{"formula": "diamond cubic silicon", "sg": "#227", "case": "gold–tellurium complex (Au_Si–Te_Si), charge state +1, S = 1, approximately C_3v symmetry", "xc": "hybrid DFT (HSE06)", "remark": "the ground state is unsure", "net spin on all the Au atoms [electrons]": 0.36, "net spin on all the Si atoms [electrons]": 1.63, "net spin on all the Te atoms [electrons]": 0.01}